## YMn2Sn2 (space group Fmmm, No. 69)
DFT-PBEsol results
atomic volume: 19.8 Å³ per atom

## InGa4As2Sb3 (space group R3m)
DFT-HSE06 results
atomic volume: 27.6 Å³ per atom